| crystal | space group | method | result |
|---|---|---|---|
| tetragonal barium iron molybdate (Ba₂FeMoO₆) | P4/mmm | r2SCAN | energy above the lowest-energy combination of other phases 34 meV atom⁻¹; electronic DOS g(E_F) 0.18 per eV per atom |
| rhombohedral Bi₂CaTe₂S₂ | R-3m | rev-vdW-DF2 | energy above the lowest-energy combination of other phases 30 meV atom⁻¹ |
| triclinic C₂H₆O₂Se | P-1 | r2SCAN+D4 | energy above the lowest-energy combination of other phases 261 meV atom⁻¹ |
| tetragonal GaCd₂AgTe₄ | I-42m | HSE06 | energy above the lowest-energy combination of other phases 5 meV atom⁻¹ |
| triclinic BeHF | P-1 | r2SCAN+rVV10 | energy above the lowest-energy combination of other phases 38 meV atom⁻¹ |
| orthorhombic IrNb₃B₃ | Cmcm | PBE | energy above the lowest-energy combination of other phases 36 meV atom⁻¹ |
| tetragonal NiRbF₄ | P4/mmm | r2SCAN+U | energy above the lowest-energy combination of other phases 68 meV atom⁻¹ |
| rhombohedral Sn₇CdAu₂ | R3m | r2SCAN | energy above the lowest-energy combination of other phases 36 meV atom⁻¹; electronic DOS g(E_F) 0.26 per eV per atom |